Computed values

α-ThSi2-type LaSi₂ [I4₁/amd]
functional: PBEsol + Boltzmann transport
remark: the same calculation in r2SCAN missed its lab check
a-axis electron mean free path at 295 K, ρλ/ρ_ph: 5.93 nm
phonon-limited electron mean free path at 295 K along the c axis, calculated as ρλ divided by the phonon-limited resistivity: 5.96 nm
current-weighted electron mean free path along the a axis at 295 K: 6.56 nm
λ_e along c (current-weighted, T = 295 K): 6.49 nm

amorphous InGaZnO4, O atom (bonded to 3 In and 1 Zn; 3.77 Å from the defect) at an O vacancy holding one H (charge -1; as H on metal; the missing O was bonded to 2 In and 2 Zn; nearest metals In at 2.0 Å, Zn at 2.0 Å, In at 2.5 Å, Zn at 2.8 Å and Ga at 3.6 Å)
functional: r2SCAN meta-GGA
remark: such values missed their lab check; a learned potential made the glass; it may ionize in a larger cell; metals trap two of the electrons, and in HSE06 such forms are almost never as stable as charge +1; the sign means little, as η is near 1
C_Q (e²qQ/h) of ¹⁷O: -2.39 MHz
EFG asymmetry parameter η: 0.90

first transition state in the aqueous cleavage of the Zn-O bond of Zn(OH)(H2O)2-OSn(OH)3 (a cluster model of an oxide of In, Ga, Zn or Sn, such as IGZO or ITO) by HF, 3 further explicit waters, etchant at 1 mol/L, a path on which the metal first binds the new group; at this point: Zn-F forms
functional: ωB97M-V/SMD//B3LYP-D4
Wiberg index of the scissile Zn–O bond to the leaving group: 0.18
IAO partial charge of the central Zn: 1.57 e
IAO charge on the leaving O: -1.00 e
Wiberg bond index of the forming Zn–F bond: 0.04

SiF₃* on Si-terminated t-WSi₂(112)
functional: optB88-vdW//rev-vdW-DF2
remark: the same calculation in rev-vdW-DF2 missed its lab check
ΔE_f (vs. HF(g), SiH₄(g), H₂(g)): -4.85 eV

initially bare TiN(100), after replacing 5.6 N per nm² by 2 O each, reaction N(surface) + O2(g) → 2 O(surface) + 1/2 N2(g), 0.71 nm² cell
functional: RPBE//r2SCAN+rVV10
remark: not checked against measurements; a rebuilt layer, which a real surface needn't reach
ΔE_r averaged over coverage from 0 to this value: -5.57 eV

InTaSe2 [P-6m2], r2SCAN structure
functional: HSE06 + Boltzmann transport with a constant mean free path
remark: the same calculation in r2SCAN missed its lab check; the lattice has imaginary phonons at 295 K in one or more functionals
apparent charge-carrier density from the modulus of the mean Hall constant at 295 K: 1.22 ×10²² cm⁻³
μ_H(295 K) per nm of mean free path: 2.27 cm²/(V s)

amorphous MoO3 with 4.1 OH per nm² (a model of molybdenum's native oxide), carrying the product of O-H* + MoO2Cl2 → O-MoO2Cl* + HCl, reaction MoO2Cl* + H2 → MoHO2* + HCl, 1.46 nm² cell
functional: HSE06-D3(BJ)//r2SCAN+rVV10
remark: not checked against measurements; an approximate top, which may be no true saddle; one patch of a glass that a learned potential made; the precursor's own reaction is doubtful
activation energy from the adsorbed state: 1.24 eV
transition-state level, with the zero of energy at the separated reactants: 1.20 eV

VP₂ [C2/m]
functional: optB88-vdW//rev-vdW-DF2
remark: not checked against measurements
E_form (from solid V and black phosphorus): -0.6 eV atom⁻¹

CH₃CH₂CH₂* → CH₃CHCH₂* + H* on Al/Rh-terminated RhAl(110)
functional: harmonic transition-state theory on RPBE//rev-vdW-DF2
log10 k_fwd (s⁻¹) at 200 °C: 7.6
log10 k_fwd (s⁻¹) at 300 °C: 8.5
log10 k_fwd (s⁻¹) at 400 °C: 9.2
lg(k_rev/s⁻¹) at 300 °C, site-normalised, unit coverages: 4.9

zinc-blende Ge₀.₅Si₀.₅, Zn-on-Ge substitution (ZnGe), ordered model, q = -2, n_def = 1×10²⁰ cm⁻³, without phonon-carrier scattering
functional: HSE06 (partly with r2SCAN force constants) + T-matrix and Boltzmann transport
remark: the same calculation in r2SCAN missed its lab check on dopants that give free carriers; the real, disordered material conducts heat much less well
relative lowering of the 300 K lattice thermal conductivity: 35 %
defect-induced thermal resistivity at room temperature: 4.1 m K/kW

bare α-Al2O3(0001), surface Al atom (bonded to 3 O, and to Cl of the adsorbate; 0.7 Å above the adsorbate-free surface's top heavy atom; one of 2 alike) beside reacted BCl3 (split into BCl2 (on Al and O) and Cl (on Al)), coverage 0.73 per nm²
functional: r2SCAN ΔSCF on r2SCAN+rVV10 geometries
remark: its lab check passed, but had no case like this; other products may be lower
aluminum 2p3/2 core-electron binding energy shift (ΔCEBE) from the same level in the substrate: -0.03 eV
Al 2p3/2 BE shift from the substrate line (initial-state part only): -0.36 eV
screening component of the substrate-referenced aluminum 2p3/2 binding-energy shift: 0.33 eV

gaseous Ti(CH3)Cl3
functional: ωB97X-D3(BJ)
permanent dipole moment: 1.74 D

gas-phase DEA reaction ZrCl₃(NH₂) + e⁻ → ZrCl₂(NH₂)⁻ + Cl
functional: r2SCAN-D4//ωB97X-D3(BJ)
remark: not checked against measurements
0 K thermochemical threshold energy: 4.19 eV

the gas-phase reaction Ir(EtCp)(CO)2 → Ir(EtCp)(CO) + CO
functional: ωB97M-V//PBE0-D3(BJ)
remark: not checked against measurements; a ground state's spin is unsure
BDE at 298 K: 270.7 kJ mol⁻¹
Gibbs free energy of reaction at 298 K and 1 bar: 221 kJ mol⁻¹
Gibbs free energy of reaction at 500 K and 1 bar: 186 kJ mol⁻¹
Gibbs free energy of reaction at 700 K and 1 bar: 151 kJ mol⁻¹

zinc blende Al0.67Sc0.33N with Be on 6.25% of the cation sites and compensating vacancies on 2.08% of the N sites, stress-free, one quasi-random Al29Sc16Be3N47 cell
functional: r2SCAN+rVV10
remark: not checked against measurements
relative energy with respect to the wurtzite phase: 112.1 meV per formula unit

H₂O₂ adsorption on Si(100)-2×1 with a single Cl on each atom of every dimer, not dissociated, surface concentration 0.85E14 cm-2
functional: r2SCAN+rVV10
remark: at best metastable, as a reacted form is lower in r2SCAN+rVV10
O-H(ads)···Cl hydrogen bond length (shortest, H···Cl): 2.26 Å
largest adsorption-induced change in O-H bond length: 0.013 Å
largest change in O–O bond distance upon adsorption: -0.006 Å